DFT results

According to r2SCAN ΔSCF on r2SCAN+rVV10 geometries, a P atom (in Cl2P; bonded to 2 Cl, and to Ge of the surface) of reacted PCl3 (split into Cl2P (on Ge) and Cl (on Ge)) on bare Ge(100), with buckled dimers (p(2×2)) (coverage 0.78 per nm²) (remark: not checked against measurements; other products may be lower) has an initial-state part of BE(P 2p3/2) − BE(2p3/2 of P bonded to 3 Cl in PCl3 gas) of -1.06 eV.